* La3Ni7Cu2 (space group C2/m), (100) surface, 8.2 Å film: r²SCAN work function 3.36 eV
* ordered PdSe₀.₅S₁.₅ (space group P2₁, No. 4): r2SCAN-L computed widest gap near the Fermi level 0.236 eV, computed gap between filled and empty levels 0.236 eV
* Ti₂Ga (space group I4/mmm, No. 139), Sn on the Ga site (SnGa), 1 in 9: HSE06 density of states within about 0.4 eV of the Fermi level 0.479 states/eV per atom
* La2MoO6 (space group P21/c): r²SCAN lattice constant a 5.564 Å, lattice constant b 6.259 Å, lattice constant c 9.152 Å
* Fe₄Pt₂Pd₂Ni, (100)-cut slab, about 11 Å thick (on the ordered crystal's own axes), with Ag for the outermost Pd: GGA-PBEsol magnetic moment 1.47 μB per atom
* MgCuHfO₄ (space group Imma, No. 74): SOGGA density of states within about 0.4 eV of the Fermi level 0.477 states/eV per atom, spin polarisation near the Fermi level -72.44 %, largest spin moment on one atom 0.607 μB
* SrAgBiSe₃ (space group P2₁/m, No. 11), (010)-oriented surface, 6.3 Å film: HSE06 mean distance to the nearest neighbour 2.712 Å, distance between the film's outermost nuclei 5.276 Å, shortest distance between two atoms 2.594 Å
* FeCo3Pd2 (space group P3m1): EAM (force field) shear modulus (Hill average) 52.01 GPa, Young's modulus (Hill average) 141.4 GPa, elastic constant C11 249.9 GPa, elastic constant C12 155.4 GPa, elastic constant C13 110.8 GPa, elastic constant C33 252.1 GPa
* ordered In₀.₈₇₅Ga₀.₁₂₅Se, neutral Se on the In site (SeIn) (site 1 of 3) in a sheet, 32-atom cell: r2SCAN+D3(BJ) (remark: doubtful) ionization energy 6.16 eV
* Ga2Te5 (space group I4/m), Ir substituting for Te (3-fold site), 1 in 20: optB88-vdW (remark: doubtful: it includes the strain energy of another functional's geometry) substitution energy 2.28 eV
* antiperovskite MgCo₃C (space group Pm3̄m, No. 221), In on the Mg site (InMg), 12.5% In: LDA density of states within about 0.4 eV of the Fermi level 0.940 states/eV per atom, spin polarisation near the Fermi level -17.96 %, net spin moment of the cell 5.229 μB, largest spin moment on one atom 0.246 μB
* SrMg₂Pd (space group Cmcm, No. 63), neutral vacant Sr site (VSr), 32-atom cell, from the pure elements: r2SCAN+D3(BJ)-ATM+SOC (remark: doubtful: it includes the strain energy of another functional's geometry) formation energy 2.40 eV
* Fr₂RbSb (space group P6₃/mmc, No. 194): HSE06 computed band gap 0.29 eV
* BaAgZn₂ (space group R3̄m, No. 166), (112̄0)-oriented surface, 6.7 Å film: optB88-vdW density of states within about 0.2 eV of the Fermi level 0.665 states/eV per atom
* CaNi₄Ge₆ (space group I4̄2m, No. 121): r2SCAN+rVV10 density of states within about 0.4 eV of the Fermi level 0.413 states/eV per atom
* Al6N5As (space group R3), Si substituting for As, 1 in 4: r²SCAN net spin moment of the cell 1 μB, largest spin moment on one atom 0.238 μB
* Y3Pt2PdIn2Sn (space group Amm2), (010) surface, 19.9 Å film: optB88-vdW (remark: doubtful: it includes the strain energy of another functional's geometry) surface energy 1.59 J/m²
* MnS₂ (manganese disulfide) (space group R3̄m, No. 166), nanosheet, 1 layer: LDA magnetic moment 0.91 μB per atom
* LiUN₂ (space group I4₁/amd, No. 141), Y on the U site (YU), 12.5% Y: PBEsol+SOC (remark: doubtful) density of states within about 0.4 eV of the Fermi level 0.720 states/eV per atom, net spin moment of the cell 1.922 μB, largest spin moment on one atom 0.449 μB, largest orbital moment on one atom, in size 0.641 μB
* Fe5Co3 (space group I4/mmm), (100) surface, 5.9 Å film: HISS (remark: doubtful: the cells may be in different spin or electronic states, so their differences needn't come from the stated change) magnetic moment 2.60 μB per atom
* SnGe₄Si₉ (space group R3m, No. 160): r²SCAN lattice constant a 3.942 Å, lattice constant c 67.89 Å
* TiAu₂Al (space group Fm3̄m, No. 225), (110)-oriented surface, 9.0 Å film: HSE06 computed band gap 0.00 eV
* ScNi₂Cu₄ (space group I4/mmm, No. 139), Ta on the Sc site (TaSc), 1 in 4: LDA density of states within about 0.4 eV of the Fermi level 0.707 states/eV per atom
* TaRh (space group P2/m), (001) surface, 11.3 Å film: r²SCAN mean distance to the nearest neighbour 2.651 Å, distance between the film's outermost nuclei 9.206 Å, shortest distance between two atoms 2.628 Å
* ordered Sb₂Se₀.₅Te₂.₅ (space group P2/m, No. 10): PET-OMat-S+D3(BJ) (machine-learned potential) formation energy -0.16 eV per atom
* Ti₄VGe₃ (space group I4/mcm, No. 140), (101)-oriented surface, 8.8 Å film: GGA-PBEsol work function 3.91 eV
* MnCo₅Ge₃ (space group P6₃/mcm, No. 193), Ni on the Co site (NiCo) (11-fold site), 1 in 20: r²SCAN (remark: not the ground state) lattice constant a 7.016 Å, mean distance from the doped site to its 11 nearest neighbours 2.544 Å
* SrZn₂Al₆ (space group P4/mmm, No. 123), neutral vacant Sr site (VSr), 36-atom cell, from the pure elements: rev-vdW-DF2 (remark: doubtful: it includes the strain energy of another functional's geometry) formation energy 2.41 eV
* Cd₄HgZn₃Se₈ (space group Cm, No. 8): r²SCAN lattice constant a 28.70 Å, lattice constant b 4.199 Å, lattice constant c 7.291 Å
* YFeC (space group P4₂/mmc, No. 131), Sr on the Y site (SrY), 1 in 8: r²SCAN (remark: doubtful) net spin moment of the cell 14.52 μB
* Sc₃HfC₂Sb₂ (space group P3m1, No. 156), (112̄0)-oriented surface, 8.4 Å film: r2SCAN+SOC density of states within about 0.2 eV of the Fermi level 0.379 states/eV per atom
* Hf₅NbRu₆ (space group Immm, No. 71), neutral vacant Ru site (VRu) (next to 6 Hf and 2 Nb), 24-atom cell: GGA-PBEsol density of states within about 0.4 eV of the Fermi level 0.371 states/eV per atom